Simulation summary

1. rhombohedral HfInSe2 [R3m], (11-20)-oriented surface, 5.4 Å thick: DFT-r2SCAN E_vac − EF 4.17 eV
2. trigonal Al6CuNiPt2 [P3m1], (11-20)-oriented surface, 8.3 Å thick: DFT-r2SCAN E_vac − EF 4.83 eV
3. Si2Te, Cl substituting for Te in a sheet, 1 in 8: PBEsol+D3 (remark: doubtful) E_vac − EF 3.90 eV
4. tetragonal AuCuGe2Sr [I-4m2], (100)-oriented surface, 8.7 Å thick: DFT-HSE06 E_vac − EF 4.01 eV